First-principles data

ZrFe₄Be₈ (space group I4/mmm, No. 139); r2SCAN meta-GGA; density: 4.70 g/cm³; energy above competing phases: 230 meV/atom; cohesive energy: 4.22 eV/atom; states at Fermi level: 0.47 per eV per atom
Ti₃NbGe₂ (space group I4mm, No. 107); r2SCAN meta-GGA; density: 6.47 g/cm³; energy above competing phases: 35 meV/atom; cohesive energy: 5.33 eV/atom; states at Fermi level: 0.34 per eV per atom
CuPt-ordered InGaP2 (space group R3m); r2SCAN meta-GGA; formation energy: -0.41 eV per atom
AuIr₂O₂F₈ (space group P-1, No. 2); r2SCAN meta-GGA; volume: 14.9 Å³ per atom
B6As (space group Cmce); r²SCAN+rVV10; formation energy: -0.21 eV per atom
Sr₃Cu₂O₄ (space group C2/m, No. 12); r2SCAN meta-GGA; density: 4.97 g/cm³; energy above competing phases: 116 meV/atom; cohesive energy: 4.82 eV/atom
MoSbO4 (space group Pna21); r²SCAN+U (remark: the magnetic order is undecided); net magnetic moment: 0.17 μB per atom
MnHf₂S₄ (space group Fd-3m, No. 227); r2SCAN meta-GGA; shear modulus: 25 GPa; Young's modulus: 69 GPa
Co3Bi (space group Pmna); r²SCAN+rVV10 (remark: the magnetic order is undecided); largest atomic moment: 1.96 μB; magnetisation: 0.92 T; size of the spin polarisation at Fermi level: 56 %; lead of parallel spins over the best other order: 0.0 meV per magnetic atom
CoZn (space group P4/mmm, No. 123); r²SCAN with spin-orbit coupling in second variation; orbital moment of the most magnetic atom in r2SCAN: 0.071 μB
Mg2Ti(CN2)N2 (space group P63/mmc); r²SCAN+rVV10; calculated band gap: 1.16 eV
Ho₂(SO₄)₃ (space group Pbcn, No. 60); r2SCAN meta-GGA (remark: 4f moments left out); net magnetic moment: 0.00 μB per atom
B3O3N (space group Cm), (010) surface; r2SCAN meta-GGA; surface energy: 1.37 J/m²
ScCr₂Zn (space group Pmma, No. 51); r2SCAN meta-GGA; formation energy: -0.10 eV per atom
Ti₄MnAl₃ (space group P4/mmm, No. 123); DFT (PBEsol); formation energy: -0.30 eV per atom
YFeOs (space group P4122); r2SCAN meta-GGA; magnetisation μ0M in r2SCAN: 0.56 T; self-consistent anisotropy field in r2SCAN: -8.9 T; self-consistent bound on the energy product in r2SCAN: 0 kJ/m³; self-consistent magnetic hardness κ in r2SCAN: 0.00
C14 ZrAl2 (space group P63/mmc); r2SCAN meta-GGA; net magnetic moment: 0.00 μB per atom
ZrV2O5 (space group Cc); r²SCAN+U; formation energy: -2.98 eV per atom
MnGe (space group P6/mmm, No. 191); r2SCAN meta-GGA; density: 6.96 g/cm³; energy above competing phases: 56 meV/atom; cohesive energy: 3.65 eV/atom; states at Fermi level: 0.30 per eV per atom
InGa₃Se₆ (space group Pc, No. 7); r²SCAN+rVV10; calculated least direct gap: 1.40 eV
B₆O₃N₄ (111) surface (space group Fdd2, No. 43); r2SCAN meta-GGA (remark: may be polar); surface energy: 1.42 J/m²
LuMnC (space group P4₂/mmc, No. 131); DFT (PBEsol); formation energy: -0.20 eV per atom
YRhWO₆ (space group P2₁, No. 4); r2SCAN meta-GGA; formation energy: -2.39 eV per atom
Bi3Mn3O11 (space group Pn-3); r²SCAN+U; shear modulus: 82 GPa; Young's modulus: 211 GPa